{"compound": "Pt6PdAl", "space_group": "P4/mmm", "system": "neutral Pt-on-Al antisite, 32-atom cell", "method": "WC", "density of states within about 0.4 eV of the Fermi level [states/eV per atom]": 1.050}
{"compound": "Mg4Pt2Ag", "space_group": "R-3m", "system": "Cd substituting for Ag, 1 in 4", "method": "DFT-PBEsol", "density of states within about 0.4 eV of the Fermi level [states/eV per atom]": 0.344}
{"compound": "Pt8Rh", "space_group": "I4/mmm", "method": "DFT-PBEsol", "density of states within about 0.4 eV of the Fermi level [states/eV per atom]": 1.553}
{"compound": "Zn2NiRh", "space_group": "P4/mmm", "system": "neutral vacant Zn site (VZn), 32-atom cell", "method": "r2SCAN+rVV10", "density of states within about 0.4 eV of the Fermi level [states/eV per atom]": 0.568}
{"compound": "Pd3Co4", "space_group": "P3m1", "method": "DFT-PBEsol", "density of states within about 0.4 eV of the Fermi level [states/eV per atom]": 1.033, "spin polarisation near the Fermi level [%]": -64.22, "shear modulus (Hill average) [GPa]": 88.27, "Young's modulus (Hill average) [GPa]": 233.2, "elastic constant C11 [GPa]": 352.1, "elastic constant C12 [GPa]": 162.6}
{"compound": "NiRh5Mg2B2", "space_group": "P4/mbm", "system": "neutral Mg on the Ni site (MgNi), 40-atom cell", "method": "r2SCAN+rVV10", "density of states within about 0.4 eV of the Fermi level [states/eV per atom]": 0.425, "spin polarisation near the Fermi level [%]": -16.24, "net spin moment of the cell [μB]": 3.596, "largest spin moment on one atom [μB]": 0.963}
{"compound": "ReLiO3", "space_group": "R3c", "method": "DFT-HSE06", "density of states within about 0.4 eV of the Fermi level [states/eV per atom]": 0.342}
{"compound": "Hf2TiC3", "space_group": "P-3m1", "system": "neutral Hf-on-Ti antisite, 48-atom cell", "method": "r2SCAN+rVV10", "density of states within about 0.4 eV of the Fermi level [states/eV per atom]": 0.137}
{"compound": "Al3CuCo", "space_group": "R3m", "method": "DFT-PBEsol", "density of states within about 0.4 eV of the Fermi level [states/eV per atom]": 0.715, "spin polarisation near the Fermi level [%]": -29.17, "largest spin moment on one atom [μB]": 0.896}
{"compound": "Ta3S4", "space_group": "P63/m", "system": "Cl substituting for S (6-fold site), 1 in 16", "method": "WC", "density of states within about 0.4 eV of the Fermi level [states/eV per atom]": 0.371}
{"compound": "GaCu3Y2Ge4", "space_group": "P-4m2", "system": "neutral vacant Ge site (VGe) (site 2 of 3), 30-atom cell", "method": "rev-vdW-DF2", "density of states within about 0.4 eV of the Fermi level [states/eV per atom]": 0.279}
{"compound": "Al2Pd5Y", "space_group": "Fmmm", "system": "Sn-for-Al substitution (SnAl), 1 in 8", "method": "DFT-r2SCAN", "density of states within about 0.4 eV of the Fermi level [states/eV per atom]": 0.250}
{"compound": "Nb3Rh", "space_group": "Pm-3n", "system": "Ta substituting for Nb, 1 in 24", "method": "DFT-PBEsol", "density of states within about 0.4 eV of the Fermi level [states/eV per atom]": 0.901}
{"compound": "Pt2MoW", "space_group": "P4/mmm", "method": "DFT-r2SCAN", "density of states within about 0.4 eV of the Fermi level [states/eV per atom]": 0.737}
{"compound": "V2TaTiO6", "space_group": "R3", "system": "Mo-for-vanadium substitution (Mo_{V}) (site 1 of 2), 1 in 8", "method": "DFT-PBEsol", "density of states within about 0.4 eV of the Fermi level [states/eV per atom]": 0.488, "spin polarisation near the Fermi level [%]": 27.24, "net spin moment of the cell [μB]": 13.5, "largest spin moment on one atom [μB]": 1.432}
{"compound": "Y8C3N", "space_group": "R-3m", "system": "neutral N on the C site (NC), 24-atom cell", "method": "r2SCAN+SOC", "density of states within about 0.4 eV of the Fermi level [states/eV per atom]": 0.694}
{"compound": "AlNb6Si2C3", "space_group": "Cmcm", "method": "WC", "remark": "doubtful: the average over energy may be far from the value at the Fermi level itself, and can even change the other way", "density of states within about 0.4 eV of the Fermi level [states/eV per atom]": 0.405}
{"compound": "ScY5As3Te3", "space_group": "Cm", "method": "DFT-r2SCAN", "density of states within about 0.4 eV of the Fermi level [states/eV per atom]": 0.391, "energy of mixing from Sc2AsTe and Y2AsTe in the R-3m structure [meV/atom]": 8.278}
{"compound": "Cr2CaB6", "space_group": "Immm", "method": "r2SCAN+rVV10", "density of states within about 0.4 eV of the Fermi level [states/eV per atom]": 0.413}
{"compound": "Mn4BrClI10", "space_group": "Imm2", "method": "vdW-DF2", "density of states within about 0.4 eV of the Fermi level [states/eV per atom]": 0.654, "spin polarisation near the Fermi level [%]": 70.79, "largest spin moment on one atom [μB]": 3.724}
{"compound": "AlAg2La8", "space_group": "C2/m", "method": "DFT-PBEsol", "density of states within about 0.4 eV of the Fermi level [states/eV per atom]": 1.127, "shear modulus (Hill average) [GPa]": 10.76, "Young's modulus (Hill average) [GPa]": 29.62, "Poisson's ratio (Hill average)": 0.376, "longitudinal speed of sound in a polycrystal [km/s]": 2.820, "transverse speed of sound in a polycrystal [km/s]": 1.255}
{"compound": "ScTiCo2", "space_group": "P4/mmm", "system": "Nb substituting for Sc, 1 in 8", "method": "DFT-r2SCAN", "remark": "doubtful", "density of states within about 0.4 eV of the Fermi level [states/eV per atom]": 0.442, "spin polarisation near the Fermi level [%]": 61.64, "net spin moment of the cell [μB]": 10.54, "largest spin moment on one atom [μB]": 1.319}
{"compound": "MnB4", "space_group": "Pnnm", "method": "HISS", "density of states within about 0.4 eV of the Fermi level [states/eV per atom]": 0.053, "spin polarisation near the Fermi level [%]": -15.05, "largest spin moment on one atom [μB]": 0.792}
{"compound": "IrMgGe", "space_group": "P4/nmm", "system": "Cu-for-Ir substitution (CuIr), 1 in 8", "method": "DFT-HSE06", "density of states within about 0.4 eV of the Fermi level [states/eV per atom]": 0.335}
{"compound": "Sc2ZrCo3", "space_group": "P-3m1", "system": "Ir substituting for Co (next to 4 Sc and 4 Zr), 1 in 18", "method": "DFT-r2SCAN", "density of states within about 0.4 eV of the Fermi level [states/eV per atom]": 0.394, "spin polarisation near the Fermi level [%]": 35.30, "net spin moment of the cell [μB]": 8.287, "largest spin moment on one atom [μB]": 1.229}
{"compound": "Zr2N2Te", "space_group": "P63/mmc", "system": "As-for-Te substitution (AsTe), 1 in 6", "method": "HSEsol", "density of states within about 0.4 eV of the Fermi level [states/eV per atom]": 0.084}
{"compound": "Sn3Au3Sr", "space_group": "Pmmn", "method": "DFT-PBEsol", "density of states within about 0.4 eV of the Fermi level [states/eV per atom]": 0.341}
{"compound": "In3Ag7", "space_group": "P-1", "method": "DFT (LDA)", "density of states within about 0.4 eV of the Fermi level [states/eV per atom]": 0.296}
{"compound": "orthorhombic PtSi", "space_group": "Pnma", "system": "Sc substituting for Pt, 1 in 16", "method": "rev-vdW-DF2", "density of states within about 0.4 eV of the Fermi level [states/eV per atom]": 0.298}
{"compound": "La8AsP3Te4", "space_group": "R-3m", "system": "neutral As on the Te site (AsTe) (site 2 of 2), 32-atom cell", "method": "DFT-r2SCAN", "density of states within about 0.4 eV of the Fermi level [states/eV per atom]": 0.399}
{"compound": "Hf2RuSi2", "space_group": "C2/m", "method": "DFT-PBEsol", "density of states within about 0.4 eV of the Fermi level [states/eV per atom]": 0.485}
{"compound": "Mg2IrCu3", "space_group": "R-3m", "system": "neutral Ir-on-Mg antisite, 24-atom cell", "method": "DFT-PBEsol", "density of states within about 0.4 eV of the Fermi level [states/eV per atom]": 0.492}